strontium dialuminate (C2/c, #15), Ni_Al defect (site 1 of 2), 1 out of 8 | GGA-PBEsol | total magnetization of the cell: 3 μB | largest atomic spin magnetic moment: 1.827 μB
intermetallic ScAg3Al2 (P6_3/mmc, #194), Hf_Sc defect, 1 out of 6 | r²SCAN | unit-cell parameter a: 4.504 Å | c lattice constant: 11.96 Å | average distance from the dopant site to its 14 nearest neighbors: 3.022 Å | per-atom volume change ΔV/V0: -0.210 %
barium gallium germanide (Ba3Ga2Ge2) (Immm, #71), Pb_Ga defect, 1 out of 10 | r²SCAN | D(E) averaged from about 0.4 eV below to about 0.4 eV above EF: 0.373 states/eV per atom
V5P3 (P63/mcm), neutral V vacancy (8-fold site), 32-atom cell | r²SCAN | D(E) averaged from about 0.4 eV below to about 0.4 eV above EF: 0.858 states/eV per atom
LiInI4O12, Sn substituting for I (site 2 of 2) in a sheet, 1 in 8 | r²SCAN | calculated widest DOS gap near the Fermi level EF: 1.706 eV | calculated energy separation between the highest filled and lowest empty states: 1.307 eV
intermetallic Sr2Ga3 (Cmcm, #63) | r²SCAN | formation energy from the elements: -0.6 eV per atom
calcium platinum palladium boride (CaPt3PdB) (P6/mmm, #191), V_B^{0} defect, 36 atoms per supercell, pure elements as reference | GGA-PBEsol | formation energy E_f: 1.2 eV
Sn2As2Se5 (P-3m1), Al substituting for Sn, 1 in 8 | r²SCAN+rVV10 | unit-cell parameter a: 3.977 Å | c lattice constant: 16.05 Å | average distance from the dopant site to its 6 nearest neighbors: 2.633 Å | per-atom volume change ΔV/V0: -0.569 %
intermetallic AuSn (Pnma, #62), (100) slab, thickness t = 17.3 Å | TM | D(E) averaged from about 0.2 eV below to about 0.2 eV above EF: 0.465 states/eV per atom
intermetallic AuSn2Bi (R3m, #160), (11-20) slab, thickness t = 6.4 Å | r²SCAN | E_vac − EF: 4.1 eV
ordered TaW0.8Mo0.2 (P4/mmm, #123), Mn_Ta defect (site 3 of 3), 1 out of 20 | r²SCAN | unit-cell parameter a: 3.214 Å | c lattice constant: 16.07 Å | average distance from the dopant site to its 8 nearest neighbors: 2.731 Å | per-atom volume change ΔV/V0: -0.975 %
TiClI2 (Ama2, #40) | LDA | D(E) averaged from about 0.4 eV below to about 0.4 eV above EF: 1.034 states/eV per atom | spin polarization near EF: 35.77 % | largest atomic spin magnetic moment: 0.303 μB
YTi2S4I (P4/mmm, #123) | GGA-PBEsol (remark: without LO-TO splitting) | highest-frequency Γ mode without LO–TO splitting: 381 cm^-1
Cu3Au-type Ni3In | GGA-PBEsol | D(E) averaged from about 0.4 eV below to about 0.4 eV above EF: 1.156 states/eV per atom | spin polarization near EF: -26.48 % | largest atomic spin magnetic moment: 0.238 μB
barium tungsten oxide (C2/c, #15), Ge_W defect, 1 out of 4 | HSE06 | ΔE_sub: 7.3 eV
intermetallic Sc3NiPtCu3 (P-62c, #190) | PET-OMat-S (machine-learned potential) | bulk modulus K: 100 GPa